Within DFT-HSE06, near-interface V_O, monoclinic HfO2(001) on amorphous SiO2 (layer: amorphous SiO2, distance from interface 1: 0.6 Å, bonded atoms: 1 Hf + 1 Si) (remark: one site in one model; a metastable level; this method missed its lab check) is found to have a vertical level above valence band of monoclinic HfO2 (charge +1 to +2) of 3.60 eV, a relaxation energy after the vertical transition (charge +1 to +2) of 1.27 eV and a mass-weighted displacement ΔQ between the charge states (+2/+1) of 3.6 amu^½ Å.